- CaGa<sub>2</sub>P<sub>2</sub> (P6<sub>3</sub>/mmc, hexagonal): r²SCAN theoretical least direct gap 1.30 eV
- LaSbF<sub>6</sub> (Amm2, orthorhombic): HSE06 theoretical least direct gap 6.13 eV
- Ta<sub>2</sub>O<sub>3</sub>Cl<sub>4</sub> (Pnma, orthorhombic): HSE06 theoretical least direct gap 4.15 eV
- potassium metaborate (KBO<sub>2</sub>) (R-3m, rhombohedral): HSE06 theoretical least direct gap 6.25 eV, density 1.74 g/cm³, energy above competing phases 170 meV/atom [experiment: KBO2 (R-3c): density 2.3 g/cm³ (298 K)]